Formula  Space group  observed  Method  Shear modulus [GPa]  Young's modulus [GPa]
CuAc$_2$CsTeSe$_3$  Cmcm  -  r2SCAN+rVV10  19  48
TiAl$_2$O$_5$  P$\bar{1}$  TiAl2O5 (Cmcm): Young's modulus = 17 GPa (ceramic)  r2SCAN  122  312
GaNiPt$_2$  Fmmm  -  r2SCAN  70  190
TlPt$_4$Pd$_2$Mg$_5$  P4/mmm  -  PBEsol  48  129
Hf$_9$Li$_3$N$_{11}$  P$\bar{3}$m1  -  r2SCAN  162  395
Ac$_5$Si$_4$  P6/mmm  -  r2SCAN  33  83
PtBa$_{35}$O$_{36}$  Amm2  -  r2SCAN  28  74
Y2Ni  P3m1  -  r2SCAN  15  40
Hf$_3$Lu$_2$  Cmcm  -  r2SCAN  47  117
HfGeO$_4$  I4$_1$/amd  -  r2SCAN  96  251
VNa$_2$Si$_2$O$_7$  C2/c  -  r2SCAN+U  55  138
Bi$_3$Au$_2$La$_5$Sb$_2$  R3m  -  r2SCAN+D4  32  81